Calculated properties

According to Boltzmann equation in the hybrid HSE06, LiGa2AsSe2 (I-4m2) (temperature: 300) has a mean lattice thermal conductivity at 300 K by the Boltzmann equation in HSE06 of 17.66 W/(m K), a lattice thermal conductivity in its worst direction at 300 K by the Boltzmann equation in HSE06 of 7.71 W/(m K), a ratio of the best direction's lattice thermal conductivity to the worst's at 300 K by the Boltzmann equation in HSE06 of 2.93, a mean width of the phonons, as a share of their frequency, at 300 K by the Boltzmann equation in HSE06 of 0.83 % and a share of the lattice thermal conductivity that is tunnelling between modes at 300 K by the Boltzmann equation in HSE06 of 0.36 %.